First-principles data

formula	space group	case	functional	defect formation energy [eV]
L12 CrPt3	Pm-3m, no. 221	neutral missing platinum atom (v_Pt), Pt-rich chemical potentials	r²SCAN	1.45
tetragonal CaSr2Zn	P4/mmm, no. 123	neutral missing zinc atom (v_Zn), Zn-rich chemical potentials	r²SCAN	0.72
trigonal ordered Cd0.25Zn0.75O	P3m1, no. 156	neutral missing oxygen atom (v_O), 1b position, (x, y, z) = (1/3, 2/3, 0.91), O-rich chemical potential	r²SCAN	1.79
chalcopyrite CuGaTe2	I-42d	neutral Cu vacancy, Cu-rich	r²SCAN+rVV10	0.12
trigonal Al2Ge2Y	P-3m1, no. 164	neutral missing aluminum atom (v_Al), Al-rich chemical potentials	r²SCAN	-0.12
hexagonal CoHo6Te2	P-62m, no. 189	neutral missing cobalt atom (v_Co), Co-rich chemical potentials	r²SCAN+rVV10	0.98
orthorhombic Gd2O5Ti	-	neutral missing gadolinium atom (v_Gd), Wyckoff position 4c at (0.11, 0.25, 0.22), Gd-rich limit	r²SCAN	13.78
YBO3	Cmcm	neutral Y vacancy, site 4a at 0 0 0, Y-rich	r²SCAN	14.22